Calculated properties

formula & case & method & remark & H–Se bond length at the defect (64-site supercell, single k-point) [angstrom] & Li–H bond length at the defect (64-site supercell, single k-point) [angstrom] & total magnetic moment (spin contribution) [μ_B] \\
\hline
ZnSe (zinc monoselenide) & H–Li complex (H_i–Li_Zn), charge 0, C3v symmetry & DFT (r2SCAN) & the cell may be too small & 1.472 & 2.299 & 0 \\